Simulation summary

At the HSE06 + SOC level, 4H-Ge shows an intrinsic σ/τ along the a axis at 300 K of 4.6e-05 ×10¹⁸ per Ω m s, an intrinsic σ/τ along the a axis at 600 K of 0.025 ×10¹⁸ per Ω m s, an intrinsic σ/τ along the a axis at 900 K of 0.28 ×10¹⁸ per Ω m s, a ratio of c-axis electrical conductivity to relaxation time at 600 K without doping of 0.0083 ×10¹⁸ per Ω m s and a ratio of c-axis electrical conductivity to relaxation time at 900 K without doping of 0.15 ×10¹⁸ per Ω m s.
According to r²SCAN + SOC, Li3P7 (P212121) has an intrinsic σ/τ along the a axis at 900 K of 3.1e-05 ×10¹⁸ per Ω m s, a conductivity-to-relaxation-time ratio (undoped, b direction, 900 K) of 1.3e-05 ×10¹⁸ per Ω m s and a ratio of c-axis electrical conductivity to relaxation time at 900 K without doping of 1.5e-05 ×10¹⁸ per Ω m s.